Calculated properties

crystal  space group  system  functional  local magnetic moment on O [Bohr magnetons]
Co  Fm-3m, No. 225  adsorbed atomic O on the (111) surface, unreconstructed, with the B step (close-packed, with a triangular microfacet), on the vicinal (332) surface with terraces 11.3 Å wide, one O per 7.3 Å of step, with O at the step, in an fcc hollow, bonded to 2 Co of the step's edge and 1 Co of the terrace  RPBE on rescaled PBEsol geometries  0.2